First-principles data

surface reaction WOF$_{4}$(ads) + AlH$_{3}$(ads) → AlH$_{3}$F(ads) + WOF$_{3}$(ads) on W(110) by harmonic transition-state theory on optB88-vdW//rev-vdW-DF2 (remark: the same calculation in rev-vdW-DF2 missed its lab check on barriers) → base-10 logarithm of the per-site forward rate constant in s⁻¹ at 200 °C and unit coverages 7.4, base-10 logarithm of the per-site forward rate constant in s⁻¹ at 300 °C and unit coverages 8.2, base-10 logarithm of the per-site forward rate constant in s⁻¹ at 400 °C and unit coverages 8.7, log₁₀(k_−1/s⁻¹), reverse step, per site with θ = 1 for each reacting adsorbate, T = 300 °C -6.5
aqueous [In(C3H4N2)(H2O)5]³⁺, octahedral, singlet, ligand bound by 1 ring N, protonated at ring N; ligand, in any protonation state: imidazole by ωB97M-V/SMD//B3LYP-D4 with 12 explicit outer waters → total IAO charge of the explicit outer hydration shell 0.87 e
gas-phase dissociation GaH2(SMe) → GaH2 + SMe by ωB97M-V//ωB97X-D3(BJ) (remark: not checked against measurements) → BDE at 0 K 3.52 eV
Si, (As$_{Si}$–N$_{i}$) defect complex, charge +1, spin 1/2, about C1 symmetry, nucleus: Si with 1 N at 1.74 Å and 3 Si at 2.29 to 2.63 Å, with the most spin by HSE06 hybrid DFT (remark: this charge is never the stable one; the isotropic part lacks core polarization) → ²⁹Si principal hyperfine coupling constant (smallest in magnitude) -126 MHz, ²⁹Si hyperfine parameter A$_{2}$ (principal values ordered by magnitude) -127 MHz, largest-magnitude principal value of the ²⁹Si hyperfine tensor -276 MHz
a-InGaZnO (In:Ga:Zn = 3:1:2), O atom (bonded to 3 In and 1 Zn at 2.07 to 2.36 Å), undefected host, quenched structure no. 5 by HSE06 on r2SCAN geometries (remark: such values missed their lab check; a learned potential made the glass) → ¹⁷O C_Q -3.21 MHz
free-standing HfO$_{2}$ slab (parent phase: tetragonal P42/nmc, orientation: (101), cation layers: 6), indexed on a 3.6 × 3.6 × 5.2 Å cell, bare, doped with 1 Y for Hf and 1 interstitial H per 45 Å² cell, dopants in the second cation layer by one-shot HSE06 on r2SCAN+rVV10 orbitals and geometries (remark: the same calculation in r2SCAN+rVV10 missed its lab check; the doped film is only metastable; the doped film is only metastable with the dopants in the middle) → dopant segregation energy E$_{seg}$ referenced to the film's middle layers (negative when segregation is favoured) -0.729 eV per Y
hydroxylated (101) face of α-cristobalite (SiO$_{2}$) bearing 4.9 Q³ silanols per nm², etch step (*O)3Si(CF3) + HF(g) → (*O)3SiF + CHF3(g) (HF replacing CF3), A$_{cell}$ = 1.63 nm² by transition-state theory on RPBE//r2SCAN+rVV10 (remark: r2SCAN+rVV10 missed its lab check on barriers) → log10 reaction rate (s⁻¹ per free site, from gas, 1 Torr, 25 °C) -31.5, log10 reaction rate (s⁻¹ per free site, from gas, 1 Torr, 250 °C) -16.8, log10 reaction rate (s⁻¹ per free site, from gas, 1 Torr, 600 °C) -8.8, log₁₀[k(25 °C)/s⁻¹] for reaction from the adsorbed complex -27.2, log₁₀[k(250 °C)/s⁻¹] for reaction from the adsorbed complex -9.9, log₁₀[k(600 °C)/s⁻¹] for reaction from the adsorbed complex -0.6
a-InGaZnO (In:Ga:Zn = 1:2:1), Zn atom (neighbours O at 1.90, 1.94 and 2.00 Å; nearest metal Ga at 2.85 Å; 1.85 Å from the defect) with the most spin in its sphere at an O vacancy (charge +1; the missing O was bonded to 1 Ga and 3 Zn; nearest metals Zn at 1.8 Å, Zn at 1.8 Å, Zn at 2.1 Å, Ga at 2.7 Å and In at 3.5 Å) by HSE06 on r2SCAN geometries (remark: not checked against measurements; a learned potential made the glass; it may ionize in a larger cell; the isotropic part lacks core polarization; this form is never the stable one in HSE06) → isotropic part of the ⁶⁷Zn hyperfine interaction 265 MHz, ⁶⁷Zn HFC tensor principal value of least magnitude 254 MHz, ⁶⁷Zn hyperfine principal value (intermediate in magnitude) 258 MHz, largest-magnitude ⁶⁷Zn A-tensor principal component 282 MHz
SiO2 on the polar faces of 4H-SiC (model 3), Si dangling bond (backed by three C) with added F (charge 0; 0.1 Å into the amorphous SiO2 from the interface at the Si face (0001) of 4H-SiC; nearest its centre are F at 0.8 Å, Si at 0.8 Å and C at 2.2 Å) in a stack by PBEsol on HSE06 geometries (remark: atoms' shifts narrowly missed their lab check; one small model of the interface) → change in initial-state O 1s binding energy caused by the defect at one atom 3.8 Å from its centre -0.06 eV
non-crystalline Ta$_{2}$O$_{5}$ with 4.7 surface OH groups per square nanometer, reaction O-H* + HfCp(NMe2)3 → O-Hf(C5H5)(NMe2)2* + HNMe2 (HfCp(NMe2)3 = (cyclopentadienyl)tris(dimethylamido)hafnium), A = 1.27 nm², P = 10 Pa by transition-state theory on optB88-vdW//r2SCAN+rVV10 (remark: r2SCAN+rVV10 missed its lab check on sticking probabilities; an upper limit; no saddle was found; one patch of a glass that a learned potential made; the slab has a lower form) → log10 of the probability of reaction per gas-surface collision at 250 °C 0.0
bare Ru(0001), C atom (bonded to 2 H and 2 C; one of 2 alike) of intact adsorbed BuSH, coverage 0.99 per nm² by r2SCAN on r2SCAN+rVV10 geometries (remark: at best metastable, as a reacted form is lower) → Bader charge on C in the ground state 0.05 e, spread of the C 1s initial-state shifts across like atoms (highest minus lowest) 0.32 eV
ceria (CeO$_{2}$), point defect H$_{i}$, chemical potentials referenced to the elemental phases by r2SCAN with HSE06 band edges (remark: not checked against measurements) → midgap formation energy -0.15 eV, q minimizing the formation energy E$_{f}$(q) at E$_{F}$ = E$_{g}$/2 above the VBM 1 e
amorphous InGaZnO4, O atom (bonded to 1 In and 3 Zn at 1.93 to 2.36 Å), defect-free, quenched sample 8 by r2SCAN with semicore states (remark: such values missed their lab check; a learned potential made the glass) → ¹⁷O C_Q 1.86 MHz
reaction Sb(SiH$_{3}$)(g) + e⁻ → Sb⁺(g) + SiH$_{3}$(g) + 2e⁻ by r2SCAN-D4//ωB97X-D3(BJ) (remark: not checked against measurements; an atom's spin-orbit lowering may be too small) → 0 K thermochemical threshold energy 11.03 eV
a-InGaZnO (In:Ga:Zn = 5:1:6), Zn atom (bonded to 4 O; 3.78 Å from the defect) at interstitial H (charge -1; as a hydroxyl; nearest metals Zn at 2.3 Å, In at 2.6 Å, In at 2.8 Å, Zn at 2.9 Å and In at 2.9 Å) by LAK on r2SCAN geometries (remark: such values missed their lab check; a learned potential made the glass; it may ionize in a larger cell; metals trap two of the electrons, and in HSE06 such forms are almost never as stable as charge +1; the sign means little, as η is near 1) → ⁶⁷Zn quadrupole coupling C_Q (eQV_zz/h) 12.3 MHz
amorphous Al2O3 with 7.2 OH per nm², Si atom (in SiH2; bonded to 2 H, and to O and Al of the surface) of reacted SiH2 (turned into H3OSi (with OH from the slab, on Al)), coverage 0.90 per nm² by r2SCAN ΔSCF on r2SCAN+rVV10 geometries (remark: not checked against measurements; one small patch, and a learned potential made the glass; the surface is metastable, as it has a lower form; other products may be lower) → XPS chemical shift of Si 2p3/2 vs. Si bonded to 2 H in SiH$_{2}$(g) -2.85 eV, Si 2p3/2 BE shift, initial-state part (reference: Si bonded to 2 H in gas-phase SiH$_{2}$) -0.98 eV, final-state effect on the Si 2p3/2 core-electron binding energy shift from Si bonded to 2 H in gaseous SiH$_{2}$ -1.87 eV
Si4O5N2 on Si(001), Si dangling bond (backed by three Si, a centre of the Pb family) near the interface, 0.9 Å into the Si from interface 1, total charge 0, reaction: Si• + HF → Si-F + H by r2SCAN+rVV10 (remark: one path at one site in one model; the released atom ends up bonded, not free; not checked against measurements) → ΔE$_{IS}$ vs. DB⁰ + HF(g) 0.30 eV, final-state energy on the reaction path, measured from the unreacted neutral dangling bond and isolated HF -0.32 eV, reaction energy for infinitely separated reactants and products 0.64 eV
4H-SiC(0001), with one H on each top Si atom, O atom (in H3O4Ru; bonded to Ru) of reacted RuO4 (split into ORu (on C and Si) and 3 × OH (with H from the slab, on Si)), coverage 1.02 per nm² by r2SCAN ΔSCF on r2SCAN+rVV10 geometries (remark: not checked against measurements; other products may be lower) → O 1s CLS vs. Ru-bonded O in gas-phase RuO$_{4}$ -5.13 eV, O 1s XPS shift due to initial-state effects, relative to Ru-bound O in RuO$_{4}$ vapor -2.84 eV, final-state component ΔE$_{final}$ of the O 1s shift from O bonded to Ru in RuO$_{4}$ gas -2.29 eV
a-Si$_{2}$N$_{2}$O (1.7 NH$_{2}$ nm⁻², 3.4 OH nm⁻², 3.4 NH nm⁻²), etch step (*NH)2(*O)SiF + HF(g) → (*NH)(*O)SiF2 + *NH2 (HF breaking the Si-N back bond), Si center with initial d(Si–F) = 1.59 Å, d(Si–O) = 1.64 Å and d(Si–N) = 1.69, 1.71 Å, breaking the 1.71 Å bond, cell area 1.18 nm² by r2SCAN+rVV10 (remark: its edge-sharing tetrahedra may be unusually reactive; one patch of a glass that a learned potential made; one site of one small amorphous model; the surface is metastable, as it has a lower form) → new Si-F bond length in the product 1.58 angstrom, new N-H bond length in the product 1.01 angstrom
bare Cu(111), surface Cu atom (bonded to 9 Cu, and to Ru of the adsorbate; 0.1 Å above the adsorbate-free surface's top heavy atom; one of 3 alike) beside the adsorbed product of the step RuCp2 → Ru(C5H5)* + C5H5*, coverage 1.14 per nm² by r2SCAN on r2SCAN+rVV10 geometries (remark: the product may have lower forms) → Bader charge on Cu in the ground state -0.03 e, QTAIM charge of Cu in the presence of the core hole, including the hole's charge 0.47 e, spread of the Cu 2p3/2 initial-state shifts across like atoms (highest minus lowest) 0.33 eV
SiMe3Cl adsorbed on Ge(100)-(2×1), with one H on each dimer atom, coverage 0.78 per nm², intact by r2SCAN+rVV10 (remark: not checked against measurements) → adsorbate binding energy E$_{b}$ (more negative = stronger binding) -0.33 eV
reaction Mo(CH2CHCH2)Cp(CO)2* → Mo(CH2CHCH2)Cp(CO)* + CO* on Mo(110) precovered with 1.1 (Cp) per nm², slab cell with a surface area of 1.75 nm² by rev-vdW-DF2 (remark: this method missed its lab check on clean surfaces' barriers) → saddle-point energy with respect to the gaseous reactant -4.82 eV, transition-state energy relative to that on the clean surface, both referenced to the gas phase -0.02 eV
a shorted capacitor of tetragonal (P4mm) PbTiO3 (001) between SrO-ended SrRuO3(001) electrodes, 17 cation planes thick, ending in TiO2, cubic perovskite SrRuO3 strained to fit the film, abrupt single-domain model, with Sn in place of all the outermost cations at its top interface, polarized toward the top interface by LDA on r2SCAN+rVV10 geometries (remark: the same calculation in HSE06 missed its lab check; sensitive to spin; a band edge is near the Fermi level in r2SCAN+rVV10, so carriers may spill into the film) → electron injection barrier at the electrode from which the polarization points away 0.94 eV, E$_{C}$ − E$_{F}$ at the interface that the polarisation points towards -0.22 eV, depth of the valence-band maximum below the electrode Fermi level (P away from the interface) 0.56 eV, φ$_{Bp}$ at the interface where P points from the film into the electrode 1.72 eV
β-Si3N4(0001) with 6.0 NH2 and 6.0 NH per nm², band of the antisymmetric C-H stretch of CH3 bonded to N (the higher in wavenumber of 2 such; 3 modes per cell) at the reacting site after the step N-H* + Hf(NMe2)4 → N-Hf(NMe2)3* + HNMe2, 1.5 nm² cell by DFT (PBEsol) (remark: the product may have lower forms) → d$_{avg}$ of the bonds involved in the stretching mode 1.104 angstrom
wurtzite Al0.75Sc0.25N with Hf on 12.5% of the cation sites and compensating vacancies on 4.17% of the cation sites, stress-free, one quasi-random Al28Sc12Hf6N48 cell by r2SCAN+rVV10 → mass density 4.526 g/cc, effective polar phonon frequency normal to the c axis 595 1/cm, effective polar phonon frequency along c 412 1/cm
CH3N(CH)CH2CH2N(CH3)CH3 adsorbed on Al/Co-terminated CoAl(110) by r2SCAN+rVV10//rev-vdW-DF2 (remark: the same calculation in rev-vdW-DF2 missed its lab check; some starts fell apart, so it may be short-lived; the slab's lower magnetic state isn't used) → formation energy referenced to gas-phase CH$_{4}$, NH$_{3}$ and H$_{2}$ 5.58 eV
H$_{2}$O(ads) → OH(ads) + H(ads) on Si-terminated Mo$_{3}$Si(110) by harmonic transition-state theory on optB88-vdW//rev-vdW-DF2 (remark: the same calculation in rev-vdW-DF2 missed its lab check on barriers) → base-10 logarithm of the forward reaction rate constant in s⁻¹ at 200 °C 4.3, base-10 logarithm of the forward reaction rate constant in s⁻¹ at 300 °C 5.7, base-10 logarithm of the forward reaction rate constant in s⁻¹ at 400 °C 6.8, log₁₀(k_−1/s⁻¹), reverse step, per site with θ = 1 for each reacting adsorbate, T = 300 °C 2.5, log10 of the reaction probability per gas-surface collision at 300 °C -5.0
a shorted capacitor of polar (Pca21) ZrO2 (001) between Mo(110) electrodes, 8 cation planes thick, bcc Mo strained to fit the film, abrupt single-domain model, polarization counted from cubic fluorite, planes counted from the interface that the polarization points away from by r2SCAN+rVV10 (remark: not checked against measurements) → layer-resolved density of states at E$_{F}$ for cation layer 1 0.090 per eV per cation, layer-resolved density of states at E$_{F}$ for cation layer 2 0.0054 per eV per cation, layer-resolved density of states at E$_{F}$ for cation layer 3 0.00029 per eV per cation, layer-resolved density of states at E$_{F}$ for cation layer 4 2.8e-05 per eV per cation, layer-resolved density of states at E$_{F}$ for cation layer 5 4.5e-05 per eV per cation, layer-resolved density of states at E$_{F}$ for cation layer 6 0.00063 per eV per cation
monoclinic HfO2 (space group P21/c), Fe on Hf's site, charge -1, 5 unpaired electrons, no free-carrier scattering, 1e20 defects/cm³ by HSE06 (partly with r2SCAN force constants) + T-matrix and Boltzmann transport (remark: the same calculation in r2SCAN missed its lab check on dopants that give free carriers; leaves out scattering by the defect's spin or reorientation; the host's anharmonic force constants fit less well than usual) → mean phonon-defect scattering rate τ⁻¹ at 1.5 THz from the mass perturbation V$_{M}$ alone 0.49 ns⁻¹, mean phonon-defect scattering rate τ⁻¹ at 2 THz from the mass perturbation V$_{M}$ alone 1.6 ns⁻¹, mean phonon-defect scattering rate τ⁻¹ at 3 THz from the mass perturbation V$_{M}$ alone 9.8 ns⁻¹, mean phonon-defect scattering rate τ⁻¹ at 4 THz from the mass perturbation V$_{M}$ alone 33 ns⁻¹, mean phonon-defect scattering rate τ⁻¹ at 6 THz from the mass perturbation V$_{M}$ alone 47 ns⁻¹, mean phonon-defect scattering rate τ⁻¹ at 8 THz from the mass perturbation V$_{M}$ alone 31 ns⁻¹
HfSiO$_{4}$ in non-crystalline form, one Ar atom, lowest-energy site in one cell, centered 3.23 Å from the nearest atom of the pristine glass, shortest contact Ar–O 3.27 Å by rev-vdW-DF2 on r2SCAN+rVV10 geometries (remark: not checked against measurements; a learned potential made the glass) → incorporation energy E$_{inc}$ (free-gas reference, negative means bound) -0.29 eV
the product complex of the gas-phase ligand exchange Hf(N(CH3)2)4 + AlH3 → HfH(N(CH3)2)3 + AlH2(N(CH3)2), singlet by ωB97M-V//ωB97X-D3(BJ) (remark: not checked against measurements) → enthalpy at 298 K with respect to the infinitely separated reactants -179.0 kJ mol⁻¹
amorphous In-Zn oxide (In:Zn = 5:1), O atom (of a hydroxyl; neighbours In at 2.20 Å (which has 6 O), In at 2.23 Å (6 O), In at 2.29 Å (6 O); H at 0.995 Å; 1.0 Å from the defect) at interstitial H (charge +1; as a hydroxyl; nearest metals In at 2.6 Å, In at 2.7 Å, In at 2.7 Å, In at 2.8 Å and In at 3.0 Å) by r2SCAN meta-GGA (remark: such values missed their lab check; a learned potential made the glass) → ¹⁷O C_Q -4.19 MHz, asymmetry η$_{Q}$ of the quadrupole coupling tensor 0.60